[BEEF-vdW] 1T-VSe2 (P-3m1) (remark: doubtful: it relaxed to a cell whose proportions differ from the given one's by over 8%): density of states within about 0.2 eV of the Fermi energy = 0.496 states/eV per atom, ⟨vF⟩ = 2.783 10⁵ m/s, spin polarization near the Fermi level = 6.22 %, largest atomic spin magnetic moment = 0.895 μB
[DFT-r2SCAN] Al2ScYN4 (C2/m), (010) in-plane biaxial strain of +1.2%: computed bandgap = 1.25 eV
[DFT-PBEsol] Al2PSb (R3m), (10-10) in-plane biaxial strain of -1.5%: computed bandgap = 0.24 eV
[DFT-PBEsol] SnSi2 (P2/m): lowest ω_opt(Γ) (< 0 if imaginary) = 47.13 cm-1, isotropic average of the lattice thermal conductivity tensor at 300 K = 18.67 W/mK, mean κ_lat of the monoisotopic crystal at T = 300 K = 19.97 W/mK
[PET-MAD-S 1.6 (machine-learned potential)] HfTaNb4N6 (P-6m2) (remark: without LO-TO splitting): maximum zone-center phonon frequency (no LO-TO splitting) = 680 cm-1
[PET-OMat-S (machine-learned potential)] Mg2InSbO6 (R3): Voigt–Reuss–Hill shear modulus = 75.51 GPa, polycrystalline Young's modulus (Hill) = 193.2 GPa, elastic constant C11 = 260.1 GPa, elastic constant C12 = 106.2 GPa, elastic constant C13 = 88.66 GPa, elastic constant C33 = 231.8 GPa
[HISS] Al3Ga2ZnTa6 (C2): computed bandgap = 0.00 eV
[DFT-PBEsol] W3Ta2Nb (P-3m1): formation energy per atom = -0.07 eV per atom
[DFT-HSE06] Cd5ZnTe6 (R3): computed direct gap Eg,dir = 1.623 eV
[r2SCAN+D3(BJ)] Mo3TiS6Te2 (P3m1): density of states within about 0.4 eV of the Fermi energy = 0.221 states/eV per atom, Voigt–Reuss–Hill shear modulus = 33.40 GPa, polycrystalline Young's modulus (Hill) = 82.93 GPa, elastic constant C11 = 185.3 GPa, elastic constant C12 = 49.72 GPa, elastic constant C13 = 12.35 GPa
[DFT-PBEsol] Bi4O4TeS (Cmmm) (remark: doubtful: it relaxed to a cell whose proportions differ from the given one's by over 8%): incompressibility = 85 GPa
[DFT-HSE06] Al2Ag2TeSe3 (C2): volume = 26.2 Å³/atom
[rev-vdW-DF2] HfSrF6 (R-3m) (remark: doubtful): directionally averaged hole effective mass (harmonic mean) = 2.871 m₀
[WC] RuMo3 (Pm-3n): computed bandgap = 0.00 eV [experiment: band gap 0 eV (A15, a metal, no gap)]
[DFT-PBEsol] SnCu6TeSe4S4 (Imm2): volume = 20.0 Å³/atom
[rVV10] NbOIBr (P1): Voigt–Reuss–Hill shear modulus = 20.11 GPa, polycrystalline Young's modulus (Hill) = 49.66 GPa, maximum zone-centre phonon frequency ω_max of the modelled cell = 420.8 cm-1, alloy formation enthalpy from the C2 parent compounds NbOBr2 and NbOI2 = 5.721 meV atom⁻¹, Poisson's ratio (Voigt–Reuss–Hill average) = 0.234
[MACE-MPA-0 (machine-learned potential)] CoPt4Ni (P4/mmm), +2.25% uniaxial strain along [100]: volume = 14.4 Å³/atom
[r2SCAN+rVV10] stannite-type InMn2CuSe4, (001) in-plane biaxial strain of -0.75%: magnetic moment = 0.00 μB/atom
[r2SCAN+D3(BJ)] Sn2TiTe6 (P-31m) (remark: without LO-TO splitting): maximum zone-center phonon frequency (no LO-TO splitting) = 222 cm-1
[DFT-r2SCAN] Al6Zn4AgMg (C2/m): formation energy per atom = 0.04 eV per atom
[DFT (LDA)] SrMg4S3O2 (Cm): electron band mass = 0.27 m₀
[DFT-PBEsol] BiScO3 (Cc), (100) in-plane biaxial strain of +1.5% (remark: without LO-TO splitting): maximum zone-center phonon frequency (no LO-TO splitting) = 641 cm-1
[r2SCAN+SOC] ZnRu3 (P4/mmm), lattice fixed to that of Co3Zn: density of states within about 0.2 eV of the Fermi energy = 0.830 states/eV per atom
[DFT-PBEsol] BaPtIrGe2 (I-4m2): volume = 21.1 Å³/atom